Computed values

compound  space group  case  functional  remark  net spin moment of the cell [μB]  largest spin moment on one atom [μB]
FeCrO3  R-3, no. 148  neutral Cr vacancy, 40-site supercell  r2SCAN+rVV10  -  22  3.812
CuCrS2  R3m  Ni substituting for Cr, 1 in 7  r2SCAN+rVV10  doubtful: the moment doesn't fit the electron count, so bands are partly filled on this k-mesh  19.15  2.739
1:2 ordered perovskite barium magnesium niobium oxide  -  Ti replacing Nb, x_Ti = 16.7%  PBEsol  -  0.998  0.073
MgZnSe2  P3m1  Br substituting for Se (next to 1 Mg and 3 Zn), under -0.8% of biaxial strain in the (0001) plane, 1 in 18  r2SCAN  doubtful  0.182  0.011
Zr2CeCaO7  Imma, no. 74  Sb replacing Zr (site 2 of 2), substitution level 1/8  PBE  -  1  0.258
KMgP  P4/nmm  neutral P interstitial, 24-atom cell  PBEsol  doubtful  0.110  0.013
Al3GaZn2O8  R-3m, no. 166  neutral Zn-on-Al antisite, 28-site supercell  revPBE+D3(BJ)  -  0.999  0.137
ilmenite cadmium metastannate  -  neutral Sn vacancy, 30-site supercell  r2SCAN  -  4  0.518
Cd4Se3Te  Pmm2, no. 25  Al replacing Cd (next to 4 Se), x_Al = 25%  LDA  doubtful  0.098  0.019
chalcopyrite magnesium silicon nitride  -  neutral Si vacancy, 32-site supercell  r2SCAN  -  4  0.576
ReNa5O6  C2/m, no. 12  neutral Na vacancy (site 2 of 3), 36-site supercell  LAK  -  1  0.305
rock-salt sodium bromide  Fm-3m, no. 225  neutral Br vacancy, 32-site supercell  PBE  doubtful  0.036  0.007
kyanite (Al2SiO5)  P-1, no. 2  neutral Si vacancy (site 2 of 2), 32-site supercell  AM05  -  4  0.904
HfO2  P42/nmc  neutral Hf vacancy, 24-atom cell  LAK  -  4  0.699
B20 cobalt monosilicide  P213, no. 198  Fe replacing Co, x_Fe = 12.5%  PBE  doubtful: the moment doesn't fit the electron count, so bands are partly filled on this k-mesh  0.829  0.348
Ti3ZrO8  Pm, no. 6  Nb replacing Ti (site 3 of 3), substitution level 1/6  PBEsol  doubtful  0.333  0.063